Simulation summary

[HSE06 (relaxed in HSE06)] O-site Cl in amorphous In-Ga mixed oxide ([In]:[Ga] = 1:1), at EF = E_CBM, against ½Cl2 and ½O2 (remark: a learned potential made the glass; not checked against measurements): formation energy spread (1σ) over sites at charge +1 = 0.25 eV
[DD-PBE0] V_O containing one H in a-In2O3, at EF = E_CBM, against ½O2 and ½H2 (remark: a learned potential made the glass; not checked against measurements): formation energy spread (1σ) over sites at charge +1 = 0.32 eV
[HSE06] amorphous InGaZnO4 with one O atom replaced by F, at EF = E_CBM, against ½F2 and ½O2 (remark: a learned potential made the glass; not checked against measurements; some sites trap no further electrons): formation energy spread (1σ) over sites at charge +1 = 0.32 eV
[r2SCAN] V_O in a-Ga-Zn-O (Ga:Zn = 1:2), EF − E_CBM = 0, Δμ = 0 with respect to ½O2 (remark: a learned potential made the glass; not checked against measurements): formation energy spread (1σ) over sites at charge +2 = 0.51 eV, formation energy spread (1σ) over sites at charge 0 = 0.32 eV
[r2SCAN] interstitial F in amorphous In-Ga oxide (In:Ga = 1:5), Fermi level at the conduction band minimum, against ½F2 (remark: a learned potential made the glass; not checked against measurements): formation energy spread (1σ) over sites at charge -1 = 0.26 eV
[HSE06] V_O-2H complex in a-InGaZnO with In:Ga:Zn = 4:1:1, at EF = E_CBM, against ½O2 and ½H2 (remark: a learned potential made the glass; not checked against measurements): formation energy spread (1σ) over sites at charge +2 = 0.33 eV, formation energy spread (1σ) over sites at charge 0 = 0.41 eV
[r2SCAN] F on O's site in amorphous In-Ga-Zn oxide (In:Ga:Zn = 1:3:2), Fermi level at the conduction band minimum, against ½F2 and ½O2 (remark: a learned potential made the glass; not checked against measurements): formation energy spread (1σ) over sites at charge +1 = 0.46 eV
[DD-PBE0] missing oxygen atom in amorphous In-Ga-Zn oxide with In, Ga and Zn in the atomic ratio 2:3:1, EF − E_CBM = 0, Δμ = 0 with respect to ½O2 (remark: a learned potential made the glass; not checked against measurements): formation energy spread (1σ) over sites at charge +2 = 0.78 eV
[r2SCAN] O-site Cl in amorphous In-Zn mixed oxide ([In]:[Zn] = 1:2), at EF = E_CBM, against ½Cl2 and ½O2 (remark: a learned potential made the glass; not checked against measurements; some of its traps are shallow in r2SCAN, and may ionise in a larger cell): formation energy spread (1σ) over sites at charge -1 = 0.87 eV
[r2SCAN] oxygen interstitial defect in amorphous In-Ga-Zn oxide of metal composition In:Ga:Zn = 5:1:6, EF − E_CBM = 0, Δμ = 0 with respect to ½O2 (remark: a learned potential made the glass; not checked against measurements, and a related check on crystals missed): formation energy spread (1σ) over sites at charge 0 = 0.27 eV, formation energy spread (1σ) over sites at charge -2 = 0.32 eV
[DD-PBE0] chlorine interstitial defect in amorphous In-Ga-Zn oxide of metal composition In:Ga:Zn = 1:4:1, EF − E_CBM = 0, Δμ = 0 with respect to ½Cl2 (remark: a learned potential made the glass; not checked against measurements): formation energy spread (1σ) over sites at charge -1 = 0.45 eV
[HISS] hydrogen interstitial defect in amorphous In-Ga-Zn oxide of metal composition In:Ga:Zn = 2:2:1, EF − E_CBM = 0, Δμ = 0 with respect to ½H2 (remark: a learned potential made the glass; not checked against measurements): formation energy spread (1σ) over sites at charge +1 = 0.28 eV, std. dev. of ΔEf among defect sites (charge state -1, only hydride sites kept at -1) = 0.44 eV